Computed values

formula, space group, system, functional, γ_surf [J m⁻²]
monoclinic CuGeO₃ (copper germanate), C2/m, (100) face, r2SCAN+U+rVV10, 0.23
monoclinic PtIn, C2/m, (110) face, r2SCAN, 1.14
orthorhombic K₃AuO₂, Ibam, (110) face, r2SCAN, 0.45
tetragonal Ti₂TaO₅N, I4₁md, (103) face, r2SCAN, 0.84
hexagonal Co₆GeSi, P6̄m2, (112̄0) face, r2SCAN, 1.76
Mg15Te4Se11, P21, (20-1) surface, r2SCAN, 0.46
hexagonal ZrNb₆Al₅, P6/mmm, (202̄1) face, r2SCAN, 1.98
VMn, Pm-3m, (110) surface, r2SCAN, 2.24